DFT-r2SCAN gives Ti2MnOs (Fm-3m) a crystal density of 10.02 g/cm3, a signed distance to the hull of all other phases (positive above) of -2 meV per atom, an atomization energy per atom of 5.65 eV/atom and a total density of states (TDOS) at E$_F$ of 0.63 per eV per atom.

DFT-r2SCAN predicts that Pt$_4$Cu (I4/m) has a crystal density of 19.16 g/cm3, a signed distance to the hull of all other phases (positive above) of 32 meV per atom, an atomization energy per atom of 5.41 eV/atom and a total density of states (TDOS) at E$_F$ of 1.30 per eV per atom.

r2SCAN+rVV10 predicts that Zn$_2$GaPN$_4$ (Pmn2$_1$) has a crystal density of 5.66 g/cm3, a signed distance to the hull of all other phases (positive above) of 24 meV per atom and an atomization energy per atom of 4.28 eV/atom.

DFT-PBEsol gives Ti$_4$As$_3$ (I$\bar{4}$3d) a crystal density of 6.32 g/cm3, a signed distance to the hull of all other phases (positive above) of 6 meV per atom and a total density of states (TDOS) at E$_F$ of 0.82 per eV per atom.

r2SCAN+U predicts that PdTi$_2$O$_6$ (P4$_2$/mnm) has a crystal density of 5.22 g/cm3 and a signed distance to the hull of all other phases (positive above) of 27 meV per atom.

DFT-r2SCAN gives NaV$_4$O$_8$ (Cm) a crystal density of 4.14 g/cm3, a signed distance to the hull of all other phases (positive above) of 52 meV per atom and an atomization energy per atom of 5.84 eV/atom.

DFT-r2SCAN gives La$_2$Pd$_2$O$_7$ (Fd$\bar{3}$m) a crystal density of 6.90 g/cm3, a signed distance to the hull of all other phases (positive above) of -33 meV per atom and an atomization energy per atom of 5.29 eV/atom.

r2SCAN+rVV10 gives β-zinc diphosphide (P2$_1$/c) a crystal density of 3.63 g/cm3, a signed distance to the hull of all other phases (positive above) of -108 meV per atom and an atomization energy per atom of 3.24 eV/atom. When it is measured, the density is 3.55 g/cm³ (β, monoclinic).

DFT-r2SCAN gives Co$_3$Ge$_4$ (C2/m) a crystal density of 7.90 g/cm3, a signed distance to the hull of all other phases (positive above) of 76 meV per atom, an atomization energy per atom of 4.24 eV/atom and a total density of states (TDOS) at E$_F$ of 0.52 per eV per atom.

DFT-r2SCAN predicts that Mg$_2$TeO$_5$ (C2/c) has a crystal density of 4.80 g/cm3, a signed distance to the hull of all other phases (positive above) of 10 meV per atom and an atomization energy per atom of 4.60 eV/atom.

DFT-r2SCAN gives LiTl$_2$As (R3m) a crystal density of 7.64 g/cm3, a signed distance to the hull of all other phases (positive above) of 13 meV per atom, an atomization energy per atom of 2.43 eV/atom and a total density of states (TDOS) at E$_F$ of 0.17 per eV per atom.

DFT-r2SCAN predicts that Hf$_2$NbC$_2$ (C2/m) has a crystal density of 10.99 g/cm3, a signed distance to the hull of all other phases (positive above) of 95 meV per atom, an atomization energy per atom of 7.66 eV/atom and a total density of states (TDOS) at E$_F$ of 0.43 per eV per atom.

DFT-HSE06 gives Mg$_4$ScAl$_3$Cr$_4$S$_{16}$ (P2/m) a crystal density of 2.93 g/cm3 and a signed distance to the hull of all other phases (positive above) of 11 meV per atom.

DFT-r2SCAN gives Zr$_2$NiAl$_8$ (P4/mmm) a crystal density of 4.20 g/cm3, a signed distance to the hull of all other phases (positive above) of 19 meV per atom, an atomization energy per atom of 4.58 eV/atom and a total density of states (TDOS) at E$_F$ of 0.38 per eV per atom.

DFT-r2SCAN predicts that ZrPtSn (F$\bar{4}$3m) has a crystal density of 10.37 g/cm3, a signed distance to the hull of all other phases (positive above) of -267 meV per atom and an atomization energy per atom of 6.03 eV/atom.

DFT-r2SCAN gives Nd$_2$Rh$_4$In$_3$ (Cmce) a crystal density of 9.56 g/cm3, a signed distance to the hull of all other phases (positive above) of -7 meV per atom and a total density of states (TDOS) at E$_F$ of 0.47 per eV per atom.

DFT-r2SCAN predicts that K$_2$PtIn (R3m) has a crystal density of 3.84 g/cm3, a signed distance to the hull of all other phases (positive above) of 45 meV per atom, an atomization energy per atom of 2.73 eV/atom and a total density of states (TDOS) at E$_F$ of 0.51 per eV per atom.

r2SCAN+rVV10 gives CaCo2Si2 (I4/mmm) a crystal density of 4.85 g/cm3, a signed distance to the hull of all other phases (positive above) of -45 meV per atom, an atomization energy per atom of 4.92 eV/atom and a total density of states (TDOS) at E$_F$ of 0.32 per eV per atom.

r2SCAN+U gives Sc2V4O9 (C2/c) a crystal density of 4.54 g/cm3.

DFT-r2SCAN gives Ta$_2$Cr$_3$Si (Cmcm) (without spin polarization) a crystal density of 11.11 g/cm3, an atomization energy per atom of 5.43 eV/atom and a total density of states (TDOS) at E$_F$ of 0.382 per eV per atom.

DFT-r2SCAN predicts that Ag2CuTaTe4 (P-42m) has a crystal density of 6.51 g/cm3, a signed distance to the hull of all other phases (positive above) of -6 meV per atom and an atomization energy per atom of 3.63 eV/atom.

DFT-PBEsol gives Zr$_4$GaC$_3$ (P6$_3$/mmc) a crystal density of 6.65 g/cm3, a signed distance to the hull of all other phases (positive above) of -1 meV per atom and a total density of states (TDOS) at E$_F$ of 0.20 per eV per atom.

DFT-HSE06 gives CsErZnTe3 (Cmcm) a crystal density of 5.64 g/cm3 and a signed distance to the hull of all other phases (positive above) of -25 meV per atom. Experimentally, CsErZnTe3 (Cmcm) has a density of 5.916 g/cm³ (orthorhombic, 153 K, calculated from X-ray cell).

r2SCAN+rVV10 predicts that BaC$_2$O$_2$N$_4$·3H$_2$O (Pnma) has a crystal density of 2.58 g/cm3, a signed distance to the hull of all other phases (positive above) of 207 meV per atom and an atomization energy per atom of 4.55 eV/atom.

DFT-r2SCAN predicts that Pt$_2$As$_2$N (P$\bar{3}$m1) has a crystal density of 10.25 g/cm3, an atomization energy per atom of 4.34 eV/atom and a total density of states (TDOS) at E$_F$ of 0.374 per eV per atom.

DFT-r2SCAN gives cobalt(II,III) sulfide (Fd$\bar{3}$m) a crystal density of 4.81 g/cm3, a signed distance to the hull of all other phases (positive above) of -43 meV per atom and an atomization energy per atom of 4.25 eV/atom. Experimentally, it has a density of 4.88 g/cm³ (linnaeite, calculated from X-ray cell).

DFT-PBEsol predicts that Co$_7$NiSi$_{16}$ (Fm$\bar{3}$m) has a crystal density of 5.08 g/cm3, a signed distance to the hull of all other phases (positive above) of -1 meV per atom and a total density of states (TDOS) at E$_F$ of 0.32 per eV per atom.

r2SCAN+rVV10 gives AuGaTe$_2$ (I$\bar{4}$2d) (without spin polarization) a crystal density of 7.32 g/cm3, an atomization energy per atom of 3.19 eV/atom and a total density of states (TDOS) at E$_F$ of 0.002 per eV per atom.

DFT-r2SCAN predicts that TaPd$_6$In (P4/mmm) has a crystal density of 12.45 g/cm3, a signed distance to the hull of all other phases (positive above) of -20 meV per atom, an atomization energy per atom of 4.89 eV/atom and a total density of states (TDOS) at E$_F$ of 0.12 per eV per atom.

r2SCAN+rVV10 gives alpha-zinc aluminum sulfide a crystal density of 3.30 g/cm3, a signed distance to the hull of all other phases (positive above) of -39 meV per atom and an atomization energy per atom of 4.29 eV/atom. In the lab, ZnAl2S4 (Fd-3m) shows a density of 3.29 g/cm³ (spinel, X-ray density).

DFT-r2SCAN predicts that AgGe$_{15}$Te$_8$Se$_8$ (P1) has a crystal density of 5.69 g/cm3, a signed distance to the hull of all other phases (positive above) of 63 meV per atom, an atomization energy per atom of 3.20 eV/atom and a total density of states (TDOS) at E$_F$ of 0.17 per eV per atom.

DFT-r2SCAN predicts that Sc16Mg16Al32F (Fmmm) (no spin) has a crystal density of 2.75 g/cm3, an atomization energy per atom of 3.59 eV/atom and a total density of states (TDOS) at E$_F$ of 0.297 per eV per atom.